Computed values

According to SevenNet-0 (machine-learned potential), the point defect Mn_Ru in orthorhombic RuB2 (1/8 substitution) has a substitution energy of 0.4 eV. At the r2SCAN+SOC level, the point defect As_S (site 2 of 2) in ordered PbS0.75Se0.25 [R-3m] (1/12 substitution) (remark: doubtful: it includes the strain energy of another functional's geometry) shows a substitution energy of 1.6 eV. According to r2SCAN+D3(BJ), the point defect Al_Pt (site 2 of 3) in Pt3TeSe5 [P3m1] (1/12 substitution) has a substitution energy of -1.4 eV. At the vdW-DF-cx level, Bi substituting for Mo (site 1 of 3) in Mo3ReS8 [Pmm2] (1 in 6) (remark: doubtful: it includes the strain energy of another functional's geometry) shows a substitution energy of 6.0 eV. According to DFT (PBE), Bi substituting for Te in trigonal Te [P3121] (1 in 27) (remark: doubtful: it includes the strain energy of another functional's geometry) has a substitution energy of -0.2 eV. According to SevenNet-l3i5 (machine-learned potential), O substituting for C in rock-salt TiC [Fm-3m] (1 in 16) has a substitution energy of -4.5 eV. According to r2SCAN+rVV10, F substituting for O (site 2 of 3) in MnAlO3 [P-1] (1 in 18) (remark: doubtful: it includes the strain energy of another functional's geometry) has a substitution energy of -0.5 eV. At the PET-MAD-S 1.6 (machine-learned potential) level, the point defect Cl_Te in PtSeTe [P3m1] (1/9 substitution) (remark: doubtful: it includes the strain energy of another functional's geometry) shows a substitution energy of 0.3 eV. According to PET-OMat-S (machine-learned potential), the point defect La_Zr in ZrSiC2 [P63mc] (1/8 substitution) has a substitution energy of 2.5 eV. At the r2SCAN meta-GGA level, the point defect Pb_Al (site 3 of 3) in ordered Ga0.25Al0.75As [R3m] (1/12 substitution) (remark: doubtful: it includes the strain energy of another functional's geometry) shows a substitution energy of 2.4 eV. According to DFT-LDA, As substituting for S in Na4CaCS [P-6m2] (1 in 4) (remark: doubtful: it includes the strain energy of another functional's geometry) has a substitution energy of 2.4 eV. According to PBE+D3(BJ), the point defect Br_S (site 3 of 4) in ordered Zr0.5Ti0.5SeS [P3m1] (1/12 substitution) has a substitution energy of 0.0 eV. At the DFT (PBEsol) level, the point defect S_N in Ga2NP [P3m1] (1/9 substitution) (remark: doubtful: it includes the strain energy of another functional's geometry) shows a substitution energy of -0.8 eV. According to DFT (PBE), the point defect Cd_Na in TiCu3NaSe4 [P-43m] (1/4 substitution) has a substitution energy of 2.3 eV. At the DFT-LDA level, the point defect Sc_Y (site 2 of 2) in bixbyite Y2O3 (1/16 substitution) (remark: doubtful: it includes the strain energy of another functional's geometry) shows a substitution energy of 0.3 eV. According to DFT (PBE), the point defect S_N in WC-type NbN (1/18 substitution) (remark: doubtful: it includes the strain energy of another functional's geometry) has a substitution energy of 2.1 eV.